Computed values

Within a learned potential, amorphous Sb16Se17.6S66.4 (at.%) is found to have a density (d) of 3.227 g/cm^3 and a total atomic number density of 35.539 atoms/nm³. Within r²SCAN+rVV10, amorphous (Ga2O3)0.299(SnO2)0.571(ZnO)0.13 (remark: a learned potential made the glass) is found to have a volumetric mass density of 6.07 g/cm^3. amorphous (Ta2O5)0.77(HfO2)0.124(TiO2)0.106 was studied in r²SCAN+rVV10 (remark: a learned potential made the glass), where its mass per unit volume equals 7.476 g/cm^3, its Young modulus equals 101.439 GPa, its average cation coordination number equals 5.659, its avg. bond length equals 1.963 Å and its formation energy per atom equals -3.078 eV/atom. amorphous Ga13Ge24Te25.2S37.8 (at.%) was studied in a learned potential, where its density (d) equals 4.128 g/cm^3, its total atomic number density equals 35.124 atoms/nm³ and its ⟨r⟩ equals 2.863.